{"formula": "cubic BAs", "case": "As–As defect pair (As_B–As_B), most stable geometry for each charge state", "xc": "HSE06", "remark": "it may have changed its form; not checked against measurements", "transition level above the valence band top at -2% biaxial strain in the (001) plane in the most favourable orientation (+1/0) [eV]": 0.828, "transition level above the valence band top at +2% biaxial strain in the (001) plane in the most favourable orientation (+1/0) [eV]": 0.755}